Calculated properties

Q: What does r²SCAN give for Ga10NiLa2 (No. 139) (biaxially strained by +2% in the (100) plane) (remark: doubtful)?
A: The energy relative to the unstrained cell is 4.495 meV/atom.